First-principles data

Crystal; Space group; Case; Functional; Remark; Result
ordered Cd0.5Hg0.5Te; P-4m2; -; PBEsol0; -; theoretical bandgap energy 1.39 eV
La4Sb3; I-43d; lead substitutional on antimony (Pb_Sb), 1/12 substitution; PET-MAD-S 1.6 (machine-learned potential); -; substitution energy E_sub 1.09 eV
Zr3CN2; I4/mmm; neutral Zr vacancy (next to 4 C and 2 N), 30-atom cell; DFT-PBE; -; "average nearest-neighbor outward relaxation at the defect site 0.079 Å; largest displacement of a host atom 0.119 Å"
Fe; Fm-3m; (111) surface, 21.6 Å film; DFT-r2SCAN; doubtful; DOS within ~0.2 eV of E_F 1.730 states/eV per atom
GeHfSi3Ti; C2; (100) facet, 4.3 Å thick film; SevenNet-l3i5 (machine-learned potential); -; γ_surf 1.48 J/m2
novgorodovaite (CaCH2O3Cl); -; neutral carbon interstitial (C_i), 32-atom cell, chemical potentials of the pure elements; DFT-PBE; -; E_f 3.87 eV
CrB-type BNb; -; (001) facet, 7.9 Å thick film; DFT-PBE; -; γ_surf 3.22 J/m2
NbC; -; (0001) film, about 9 Å thick, with Ta for the outermost Nb; WC; -; work function φ 3.46 eV